Calculated properties

According to PBEsol on HSE06 geometries, a Si dangling bond (backed by three O) with added OH (charge 0; 2.6 Å into the amorphous SiO2 from the interface; nearest its centre are O at 0.5 Å, H at 1.0 Å and Si at 1.3 Å) in a stack of Si(001)–SiO2 interface (remark: atoms' shifts narrowly missed their lab check; one small model of the interface) has an initial-state O 1s binding-energy shift caused by the defect (one atom 3.4 Å from the defect's centre) of -0.11 eV, an initial-state O 1s binding-energy shift caused by the defect (one atom 3.5 Å from the defect's centre) of 0.06 eV, an initial-state Si 2p binding-energy shift caused by the defect (one atom 3.5 Å from the defect's centre) of 0.05 eV, an initial-state Si 2p binding-energy shift caused by the defect (one atom 3.6 Å from the defect's centre) of 0.08 eV, an initial-state O 1s binding-energy shift caused by the defect (one atom 3.6 Å from the defect's centre) of 0.05 eV and an initial-state O 1s binding-energy shift caused by the defect (one atom 3.7 Å from the defect's centre) of -0.09 eV.
At the PBEsol on HSE06 geometries level, an O vacancy with added 2 F (charge 0; 1.8 Å into the amorphous SiO2 from the interface; nearest its centre are F at 1.0 Å, Si at 1.6 Å and F at 1.8 Å) in a stack of a-SiO2/a-InGaZnO4 stack (model 2) (remark: atoms' shifts narrowly missed their lab check; one small model of the interface) shows an initial-state O 1s binding-energy shift caused by the defect (one atom 2.6 Å from the defect's centre) of -0.46 eV, an initial-state Si 2p binding-energy shift caused by the defect (one atom 2.9 Å from the defect's centre) of 0.16 eV, an initial-state O 1s binding-energy shift caused by the defect (one atom 2.9 Å from the defect's centre) of 0.27 eV, an initial-state O 1s binding-energy shift caused by the defect (one atom 3.0 Å from the defect's centre) of 0.27 eV, an initial-state Si 2p binding-energy shift caused by the defect (one atom 3.1 Å from the defect's centre) of 0.02 eV and an initial-state O 1s binding-energy shift caused by the defect (one atom 3.2 Å from the defect's centre) of -0.16 eV.
According to PBEsol on HSE06 geometries, an O vacancy with 2 N in place of 2 O beside it (charge +3; spin moment 1 μB; 1.0 Å into the amorphous In2O3 from the interface; nearest its centre are O at 1.7 Å, In at 1.8 Å and Hf at 2.2 Å) in a stack of amorphous HfO2 film on amorphous In2O3 (remark: atoms' shifts narrowly missed their lab check; one small model of the interface; includes a wider rearrangement of the stack; an unsure alignment; atoms move off their sites; the defect has rebonded away from its first site) has an initial-state O 1s binding-energy shift caused by the defect (one atom 3.5 Å from the defect's centre) of 0.36 eV, an initial-state In 3d binding-energy shift caused by the defect (one atom 3.5 Å from the defect's centre) of 0.46 eV, an initial-state O 1s binding-energy shift caused by the defect (mean over 2 atoms 3.7 Å from the defect's centre, the 3rd highest in value of 3 sorts there) of 0.17 eV, an initial-state O 1s binding-energy shift caused by the defect (one atom 3.7 Å from the defect's centre, the 2nd highest in value of 3 sorts there) of 0.38 eV, an initial-state O 1s binding-energy shift caused by the defect (one atom 3.7 Å from the defect's centre, the highest in value of 3 sorts there) of 0.67 eV and an initial-state O 1s binding-energy shift caused by the defect (one atom 4.0 Å from the defect's centre) of 2.47 eV.
At the PBEsol on HSE06 geometries level, interstitial H (charge +1; 1.0 Å into the amorphous GeO2 from the interface; nearest its centre are H at 0.0 Å, O at 1.0 Å and O at 1.5 Å) in a stack of Ge(001)–GeO2 interface (remark: atoms' shifts narrowly missed their lab check; one small model of the interface) shows an initial-state O 1s binding-energy shift caused by the defect (one atom 3.6 Å from the defect's centre, the lower in value of 2 sorts there) of 0.27 eV, an initial-state O 1s binding-energy shift caused by the defect (one atom 3.6 Å from the defect's centre, the higher in value of 2 sorts there) of 0.38 eV, an initial-state O 1s binding-energy shift caused by the defect (one atom 3.7 Å from the defect's centre) of 0.61 eV and an initial-state Ge 2p binding-energy shift caused by the defect (one atom 3.7 Å from the defect's centre) of 0.28 eV.
According to PBEsol on HSE06 geometries, an O vacancy with added 2 H (charge +2; 1.4 Å into the amorphous InGaZn4O7 from the interface; nearest its centre are H at 1.2 Å, H at 1.7 Å and O at 2.0 Å) in a stack of amorphous HfO2 film on amorphous InGaZn4O7 (remark: atoms' shifts narrowly missed their lab check; one small model of the interface; includes a wider rearrangement of the stack; atoms move off their sites) has an initial-state O 1s binding-energy shift caused by the defect (one atom 2.0 Å from the defect's centre) of 0.11 eV, an initial-state Zn 2p binding-energy shift caused by the defect (one atom 2.1 Å from the defect's centre) of 0.22 eV, an initial-state Zn 2p binding-energy shift caused by the defect (one atom 2.6 Å from the defect's centre) of 0.81 eV, an initial-state O 1s binding-energy shift caused by the defect (one atom 2.6 Å from the defect's centre, the lower in value of 2 sorts there) of 0.17 eV, an initial-state O 1s binding-energy shift caused by the defect (one atom 2.6 Å from the defect's centre, the higher in value of 2 sorts there) of 1.73 eV and an initial-state In 3d binding-energy shift caused by the defect (one atom 2.9 Å from the defect's centre) of 0.15 eV.
According to PBEsol on HSE06 geometries, an O vacancy (charge +2; 0.1 Å into the amorphous Al2O3 from the interface; nearest its centre are O at 0.3 Å, Al at 1.8 Å and Zr at 2.2 Å) in a stack of amorphous ZrO2 film on amorphous Al2O3 (remark: atoms' shifts narrowly missed their lab check; one small model of the interface; includes a wider rearrangement of the stack; atoms move off their sites; the defect has rebonded away from its first site) has an initial-state O 1s binding-energy shift caused by the defect (one atom 0.3 Å from the defect's centre) of 1.02 eV, an initial-state Al 2p binding-energy shift caused by the defect (one atom 1.8 Å from the defect's centre) of 0.61 eV, an initial-state Zr 3d binding-energy shift caused by the defect (mean over 2 atoms 2.2 Å from the defect's centre) of 0.44 eV, an initial-state O 1s binding-energy shift caused by the defect (one atom 2.6 Å from the defect's centre) of 0.54 eV, an initial-state O 1s binding-energy shift caused by the defect (one atom 2.8 Å from the defect's centre) of 0.66 eV and an initial-state O 1s binding-energy shift caused by the defect (one atom 2.9 Å from the defect's centre, the 3rd highest in value of 3 sorts there) of 0.28 eV.